DFT results

V3MoO6 in R3, No. 146 by r2SCANh → calculated smallest direct band-gap energy Eg,dir 1.21 eV, density ρ 5.52 g cm⁻³, E_hull (compound itself excluded from the hull) 18 meV/atom